First-principles data

Crystal	Case	Theory	Remark	Electron energy at which the ionization cross section peaks [eV]
gaseous BF3(NHMe2)	name: (dimethylamine)trifluoroboron	binary-encounter-Bethe (BEB) theory on G0W0 levels//ωB97X-D3(BJ)	not checked against measurements	96
gaseous GeHMeCl	name: chlorohydrido(methyl)germanium	binary-encounter-Bethe (BEB) theory on G0W0 levels//ωB97X-D3(BJ)	not checked against measurements	64